DFT results

ilmenite-type manganese metastannate, (0001)-plane biaxial strain: +3%, cell clamped out of plane by PBEsol => largest on-site spin moment 4.075 μB, E(ε) − E(0) 25.86 meV per atom, mean in-plane stress σ_∥ (positive = tensile) 10.84 GPa
HfRuTi₂O₈ in P2, no. 3 by PET-OMat-S (machine-learned potential) (remark: without LO-TO splitting) => top zone-centre optical mode 773 cm-1
pyrite-type magnesium ditelluride, (111)-plane biaxial strain: +3%, cell clamped out of plane by LDA (remark: doubtful) => hole effective mass (harmonic mean over directions) 0.461 m_e
Y2GaInN4 in I-4m2 by PBE => volume 13 Å³/atom